DFT results

compound  symmetry  case  functional  remark  result
non-crystalline InGaZnO4 with 6.9 surface OH per nm²  -  reaction O-WF5* + H2O → O-WF4(OH)* + HF (co-reactant's ligand exchange; following O-H* + WF6 → O-WF5* + HF; the grafted W is bonded to one O and one OH of the surface), slab model with a 1.16 nm² lateral cell  r²SCAN+rVV10  one patch of a glass that a learned potential made  zero-point correction to the activation barrier (from the adsorbed state) 0.01 eV; zero-point correction to the transition-state energy (relative to the separated reactants) 0.11 eV; zero-point correction to the adsorption energy before reaction 0.10 eV; zero-point correction to the reaction energy (from the separated reactants to the separated products) 0.01 eV
adsorbate-free Mo(110)  -  Si atom (in H6NSi3; bonded to 2 H and N, and to 2 Mo of the surface; one of 3 alike) of reacted trisilylamine (split into H7NSi3 (on Mo) and 2 × H (on Mo)), adsorbed at an areal density of 0.89/nm²  PBEsol ΔSCF on r²SCAN+rVV10 geometries  not checked against measurements; other products may be lower  core-level Si 2p3/2 binding-energy shift (relative to Si bonded to 3 H and N in gaseous SiH3(NSi2H6), after adding the adsorbate-free surface's work function) -2.25 eV
non-crystalline HfO2 carrying 6.7 OH per nm² of surface  -  Zr atom (in C8H25N4Zr; bonded to 4 N, and to 2 O of the surface) of reacted Zr(NMe2)4 (turned into C8H25N4Zr (with H from the slab, on Hf and O)), adsorbed at an areal density of 0.84/nm²  r²SCAN+rVV10  one small patch, and a learned potential made the glass; other products may be lower  shortest bond length Zr-N 2.10 Å; longest bond length Zr-N 2.37 Å; shortest bond length Zr-O (to the surface) 2.18 Å; longest bond length Zr-O (to the surface) 2.21 Å; height above the adsorbate-free surface's top heavy atom 0.4 Å
amorphous SiO2 surface carrying 4.1 × 10¹⁴ OH/cm²  -  band of the symmetric C-H stretch of CH3 bonded to Si (2 modes per cell) at the reacting site after the step O-H* + SiMe3(NMe2) → O-SiMe2(NMe2)* + CH4, computational cell 1.5 nm² in area  rev-vdW-DF2  such values missed their lab check in r2SCAN+rVV10; one small patch, and a learned potential made the glass; the product may have lower forms  harmonic wavenumber (intensity-weighted mean) 2945 cm-1
hydroxylated α-Al2O3(0001) with a bridging OH density of 15.3 nm⁻²  -  band of the torsion of CH3 bonded to Si (3 modes per cell) at the reacting site after the step O-H* + SiMe2(NMe2)2 → O-SiMe2(NMe2)* + HNMe2, computational cell 1.4 nm² in area  rev-vdW-DF2  not checked against measurements; the product may have lower forms; less sure, as it couples to atoms that were held  infrared intensity (per cell, field normal to the surface) 11 km/mol
Si(100)-(2×1) with H-Si-Si-H surface dimers (one H per dimer atom)  -  reaction Ru(cymene)(chd) → Ru(cymene)* + chd (Ru(cymene)(chd) = (1,3-cyclohexadiene)(p-cymene)ruthenium), 1.18 nm² of surface per supercell  optB88-vdW//r²SCAN+rVV10  not checked against measurements  reaction energy (from the separated reactants to the separated products) -0.01 eV
FeSi-type RuSi  P2_13, cubic  oxygen on the silicon site  HSE06 hybrid DFT  a further charge may be stable; this method missed its lab check  only stable charge 0.00 e
parallel bilayer of CdI2-type CaCl2 on InSe in AbbA AbC stacking  -  sites labeled bottom to top, uppercase for anions and lowercase for cations, strained to the same lattice parameter  rev-vdW-DF2  not checked against measurements  electrostatic potential step (vacuum above minus below) 71.3 mV
H atom loss from gaseous As(O)H to form AsO  -  -  r²SCAN-D4//ωB97X-D3(BJ)  not checked against measurements  bond dissociation energy at 0 K 2.43 eV
Ru/Cu(111) (single adatom)  -  -  r²SCAN+rVV10  -  distance to the nearest Cu atom (at the easiest hop's saddle) 2.39 Å; height above the clean surface's outermost atom (at the easiest hop's saddle) 1.87 Å; Bader charge (at the easiest hop's saddle) 0.09 e; magnitude of its Hirshfeld spin moment (at the easiest hop's saddle) 2.59 μB
polar orthorhombic (Pca21) ZrO2 with Al on 3.12% of the cation sites and F on 1.56% of the anion sites  -  stress-free, one quasi-random Zr31AlO63F cell  GGA-PBEsol  not checked against measurements  mean optical permittivity 5.42
Rh(111) surface reaction Cp + O → cyclo[CCHCHCHCH] + OH (all species adsorbed)  -  -  r²SCAN+rVV10//rev-vdW-DF2  not checked against measurements; the slab's lower magnetic state isn't used  reaction energy (each species adsorbed separately) 0.95 eV
IrH(ad) + H(ad) → Ir(ad) + H2(ad) on Ir(111)  -  -  r²SCAN+rVV10//rev-vdW-DF2  this method puts whole depositions too far uphill  reaction energy (each species adsorbed separately) 1.26 eV
initially clean InP(110) after adsorption of 2.7 Cl atoms per nm²  -  periodic surface cell, 1.47 nm² in area  r²SCAN+rVV10  a rebuilt layer, which a real surface needn't reach  number of broken back bonds in the cell 2
rutile TiO2/GeO2 (001) superlattice  -  period: 5 + 1 cation planes, stress: 0, space group: C2/m, axes: ideal rutile, a ≤ b  DFT-LDA  not checked against measurements  lattice constant a 4.526 Å; lattice constant b 4.526 Å; lattice constant c 2.914 Å; volume per formula unit 29.85 Å³; largest deviation of a cell angle from 90° 0.1 degrees
Ru(0001) with a terrace Cl coverage of 6.0 nm⁻²  -  etch step *RuO3 + *Cl → RuO3Cl(g) (the Ru is an adatom, and takes Cl from the terrace), periodic surface cell, 1.01 nm² in area  r²SCAN+rVV10  not checked against measurements  reaction energy (to the adsorbed product in its lowest form found) 0.43 eV
the gas-phase dissociative ionization e⁻ + GeH3(NMe2) → GeH3⁺ + NMe2 + 2 e⁻  -  -  r²SCAN-D4//ωB97X-D3(BJ)  not checked against measurements  thermochemical threshold energy at 0 K 10.88 eV
gas-phase ligand exchange Ru(CH3)Cp(CO)2 + AlH3 → RuH(CH3)(CO)2 + AlH2Cp  -  -  ωB97M-V//ωB97X-D3(BJ)  not checked against measurements  transition-state enthalpy at 298 K (relative to the separated reactants, singlet path, step 2 of 2) -6.3 kJ/mol
zinc-blende BN  -  lithium interstitial defect  r2SCAN meta-GGA  -  Bader charge of the Li atom (defect charge +1) 0.81 e
TiN(111), with a full layer of O in the places of the next N, and H on one O in three versus amorphous SiO2 with 4.1 OH per nm²  -  initial uptake of MoCl5 after the inhibitor trimethoxy(propyl)silane (100 Pa; a layer with a one-molecule gap in each cell wherever it stays), precursor at 10 Pa  transition-state theory on rev-vdW-DF2//r²SCAN+rVV10 (no better than guessing on published processes)  this method missed its lab check on sticking probabilities; first steps on ideal surfaces, not a film's selectivity; one patch of a glass that a learned potential made; the slab has a lower form; this approach missed its lab check on selectivity; uptake on SiO2 may be too low; uptake on oxidised TiN is rough  log10 of the uptake rate on oxidised TiN over that on SiO2 (250 °C) 2.0; log10 of the uptake rate on oxidised TiN over that on SiO2 (400 °C) 2.5; log10 of the uptake rate on oxidised TiN over that on SiO2 (550 °C) 2.8
M-phase (P21/c) ZrO2 (-101) film with 8 layers of metal ions and vacuum on both sides  -  H2O adsorbed on both faces, 3 per 35 Å² on each  r²SCAN+rVV10  not checked against measurements  change from the bulk in the spacing between cation layers 1 and 2 (counted from the surface, mean of both faces) 3.6 %; change from the bulk in the spacing between cation layers 2 and 3 (counted from the surface, mean of both faces) 1.0 %; change from the bulk in the spacing between cation layers 3 and 4 (counted from the surface, mean of both faces) 0.4 %; change from the bulk in the spacing between cation layers 4 and 5 (counted from the surface, mean of both faces) 1.0 %
Na adatom on monolayer 1H-MoS2 (free-standing, one S vacancy in the upper face) under 4% biaxial tension  -  binding site reached from above, in-plane periodic sheet, 80 atoms per cell excluding the adatom  r²SCAN+rVV10  -  highest filled level relative to the vacuum (on the atom's side) -5.29 eV; lowest empty level relative to the vacuum (on the atom's side) -4.65 eV
oxidation of the Si–H bond in the SiGe cluster model Si(GeH3)(OH)2–H by H2O2 in aqueous solution  -  microsolvated by 3 additional H2O, etchant at 1 M, multistep oxidative route, not the lowest identified  PBE0-D3(BJ)/SMD//B3LYP-D4  this method missed its lab check  Gibbs energy barrier at 25 °C (largest rise from the reactants or any minimum reached first) 102.7 kJ/mol
H2* dissociation into 2 H* on the Si-terminated PtSi(011) surface (lattice parameters b < a < c)  -  -  RPBE//rev-vdW-DF2  -  activation barrier from the adsorbed reactant 0.50 eV; energy of the transition state relative to the gas-phase reactant 0.51 eV
reactant complex of the gas-phase ligand exchange Mo(CH2CHCH2)Cp(CO)2 + AlCl3 → Mo(CH2CHCH2)Cl(CO)2 + AlCpCl2  -  singlet state  ωB97M-V//ωB97X-D3(BJ)  not checked against measurements  enthalpy at 298 K relative to the separated reactants -104.3 kJ/mol
β-Si3N4(0001) surface terminated with 6.0 Si-H and 6.0 NH groups per nm²  -  reaction Si-H* + RuO4 → Si-(RuO4·H)*, 1.50 nm² of surface per supercell  HSE06-D3(BJ)//r²SCAN+rVV10  not checked against measurements  reaction energy (from the separated reactants to the adsorbed products, with the surface annealed) -4.14 eV
5-layer stack of WSe2 in AbA BcB CbC BcB CbC stacking  -  stacking listed bottom to top, anions in uppercase  rev-vdW-DF2  not checked against measurements  spacing between the facing atomic planes of layers 1 and 2 (from the bottom) 3.185 Å; spacing between the facing atomic planes of layers 2 and 3 (from the bottom) 3.178 Å; spacing between the facing atomic planes of layers 3 and 4 (from the bottom) 3.179 Å; spacing between the facing atomic planes of layers 4 and 5 (from the bottom) 3.178 Å